Simulation summary

Calculations on a-Hf₀.₆Al₀.₁₆Zr₀.₁₆Si₀.₀₈O₁.₉₂ with r²SCAN+rVV10 (remark: a learned potential made the glass) yield a harmonic lattice specific heat CV at 100 K of 0.130 J g⁻¹ K⁻¹, a harmonic lattice specific heat CV at 150 K of 0.200 J g⁻¹ K⁻¹, a harmonic lattice specific heat CV at 200 K of 0.257 J g⁻¹ K⁻¹, a harmonic lattice specific heat CV at 250 K of 0.301 J g⁻¹ K⁻¹, a harmonic lattice specific heat CV at 300 K of 0.333 J g⁻¹ K⁻¹ and a harmonic lattice specific heat CV at 400 K of 0.376 J g⁻¹ K⁻¹.